First-principles data

Within LDA, SrZn2SiAs (space group I4mm, No. 107) is found to have a volume of 19 Å³/atom.
LaNi2Ga2 (space group I4/mmm) was studied in optPBE-vdW, where its density of states within about 0.2 eV of the Fermi level equals 0.903 states/eV per atom.